Calculated properties

CaGeHNi (P4/nmm, No. 129), +1% biaxial strain in the (100) plane, other dimensions held / DFT-LDA / average DOS within approximately ±0.2 eV of the Fermi level: 0.354 states/eV per atom
C$_{5}$Nb$_{3}$Ta$_{2}$ (P$\bar{6}$m2, No. 187) / DFT (PBE) / volume: 11.7 Å³/atom